{"formula": "amorphous Ta2O5 with 4.7 OH per nm², carrying the product of O-H* + MoO2(acac)2 → O-MoO2(acac)* + Hacac", "case": "reaction MoO2(acac)* + H2 → MoHO2* + Hacac, 1.27 nm² cell", "xc": "r2SCAN+rVV10", "remark": "one patch of a glass that a learned potential made; the precursor's own reaction is doubtful; the reference surface relaxed to a lower form; the slab has a lower form", "length of the Mo-H bond created by the reaction, measured in the product [Å]": 1.71}